compound, symmetry, method, remark, net magnetic moment μ [μB/atom], measured
Au2 Mn2 Ti1, "I4/mmm, tetragonal", r²SCAN, -, 0.00, -
Cr1 Mn2 O6, "P4_2/mnm, tetragonal", GGA-PBE, -, 0.22, -
K2Li2GeS4, C222, HSE, -, 0.00, -
manganese chromate, "Imma, orthorhombic", r²SCAN+U, the magnetic order is undecided, 0.83, "Mn0.5Cr0.5O2 (alloy, orthorhombically distorted rutile, CaCl2 type, Pnnm): saturation moment per atom 0.107 μB"
Ca(OH)2·H2O, "Cm, monoclinic", r²SCAN+rVV10, -, 0.00, -
pre-perovskite lead titanate, -, r²SCAN+rVV10, -, 0.00, -
Cr1 O3 V1, "P2/c, monoclinic", r²SCAN+U, -, 0.00, -
Ca1 I4 Li2, "Pmn2_1, orthorhombic", r²SCAN+rVV10, -, 0.00, -